DFT results

compound & case & functional & remark & system potential energy measured from that of the unperturbed target and the free projectile [eV] \\
\hline
rearranged form of amorphous SiO2 with F & one impact of a neutral 25 eV Ar atom, incident along the normal, aimed at a point 0.1 Å from the highest atom, which is F, on a line that passes 0.10 Å from F 0.8 Å above the top and 1.02 Å from Si 0.4 Å below the top, slab at 0 K, at the moment of the greatest force on the projectile & PBEsol on r2SCAN geometries & not checked against measurements; one trajectory, not a mean; a learned potential made the glass & 9.73 \\
Si(100)-(2×1):H with one H per dimer Si atom & one impact of a neutral 25 eV Kr atom, perpendicular incidence, path 1.92 Å from one Si lying 1.2 Å below the top and 0.14 Å from a second Si lying 2.5 Å below the top, slab temperature 0 K, at the time of largest force on the projectile & PBEsol on r2SCAN geometries & not checked against measurements; one trajectory, not a mean & 10.17 \\
fluorinated m-HfO2(-111) slab with F coverage of 18.3 nm⁻² & one impact of a neutral 25 eV He atom, along the normal, straight-in line passing 1.14 Å from F (z = +1.0 Å) and 1.30 Å from Hf (z = −0.5 Å), z from the top, slab at 0 K, when the projectile feels its largest force & RPBE on r2SCAN geometries & not checked against measurements; one trajectory, not a mean & 17.14 \\
bare Cu(111) & one impact of a neutral 25 eV Kr atom, incident along the normal, aimed at a point 0.1 Å from the highest Cu atom, on a line that passes 0.10 Å from Cu at the top and 1.36 Å from Cu 2.1 Å below the top, slab at 0 K, at the moment of the greatest force on the projectile & r2SCAN+rVV10 on r2SCAN geometries & not checked against measurements; one trajectory, not a mean & 11.96 \\
adsorbate-free TiN(100) & one impact of a neutral 25 eV Ar atom, at normal incidence, aiming point 0.1 Å from the highest-lying atom (N), impact line 0.10 Å from top N and 0.10 Å from Ti 2.2 Å deeper than the top, slab temperature 0 K, at the maximum of the force on the projectile & PBEsol on r2SCAN geometries & not checked against measurements; one trajectory, not a mean & 9.25 \\
unsupported ML h-BN & one impact of a neutral 5 eV F atom, incident along the normal, aimed at a point 0.1 Å from the highest B atom, on a line that passes 0.10 Å from B at the top and 1.38 Å from N at the top, slab at 0 K, at the moment of the greatest force on the projectile & r²SCAN & not checked against measurements; one trajectory, not a mean & 3.30 \\
amorphous Si3N4 bearing fluorine and NH in a rearranged geometry & one impact of a neutral 25 eV Cl atom, normal incidence, impact parameter 1.77 Å to H (0.7 Å above the top) and 1.30 Å to N (at the top), slab at 0 K, at the instant of peak force on the projectile & RPBE on r2SCAN geometries & not checked against measurements; one trajectory, not a mean; a learned potential made the glass & 11.01 \\